- tetragonal Sc4CoCu3 (No. 123): hybrid DFT (HSE06) density of states within about 0.2 eV of the Fermi level 0.516 states/eV per atom, spin polarisation near the Fermi level 9.57 %
- TaS2 (Fmm2): r2SCAN+D3(BJ) density of states within about 0.2 eV of the Fermi level 0.748 states/eV per atom, mean Fermi velocity 2.696 10⁵ m/s
- La2Ni4CuSi3 (P-4m2): WC density of states within about 0.2 eV of the Fermi level 0.713 states/eV per atom
- Ba2IrO4 (I4/mmm), +2% biaxial strain in the (001) plane: WC density of states within about 0.2 eV of the Fermi level 0.605 states/eV per atom
- GeSc2Se2Te2 (R-3m): LAK density of states within about 0.2 eV of the Fermi level 0.639 states/eV per atom
- cubic TaGe (No. 216): DFT (PBEsol) density of states within about 0.2 eV of the Fermi level 0.829 states/eV per atom, mean Fermi velocity 3.843 10⁵ m/s, energy relative to the P213 structure 1482 meV/atom
- cubic MgTaCo2 (No. 225), on the lattice of MgTaRu2: r2SCAN+SOC density of states within about 0.2 eV of the Fermi level 0.459 states/eV per atom, largest spin moment on one atom 0.991 μB, largest orbital moment on one atom, in size 0.039 μB
- orthorhombic MnRhNiIn (No. 47): AM05 density of states within about 0.2 eV of the Fermi level 0.408 states/eV per atom, mean Fermi velocity 4.360 10⁵ m/s, spin polarisation near the Fermi level -5.59 %, largest spin moment on one atom 3.785 μB
- monoclinic Mn5Fe (No. 8), -0.8% biaxial strain in the (100) plane: DFT (PBEsol) density of states within about 0.2 eV of the Fermi level 1.190 states/eV per atom, energy relative to the unstrained cell 2.349 meV/atom, mean in-plane stress, positive in tension -4.749 GPa
- tetragonal HfCr4Zn3 (No. 123): DFT (r2SCAN) (remark: not the ground state) density of states within about 0.2 eV of the Fermi level 0.526 states/eV per atom, spin polarisation near the Fermi level -30.78 %, shear modulus (Hill average) 56.01 GPa, Young's modulus (Hill average) 141.3 GPa, elastic constant C11 162.4 GPa, elastic constant C12 66.40 GPa
- hexagonal Be2Hf (No. 191), +2.25% uniaxial strain along [11-20], other dimensions held: DFT (LDA) density of states within about 0.2 eV of the Fermi level 0.568 states/eV per atom, mean Fermi velocity 4.676 10⁵ m/s
- orthorhombic CoPtNiSi3 (No. 25), -2.4% uniaxial strain along [100]: DFT (PBEsol) density of states within about 0.2 eV of the Fermi level 0.549 states/eV per atom, energy relative to the unstrained cell 1.058 meV/atom, uniaxial stress, positive in tension -0.972 GPa